Calculations on Co3Ge2Nb3Si (P-62m) with PET-OMat-S (machine-learned potential) yield an energy of formation of -0.5 eV per atom.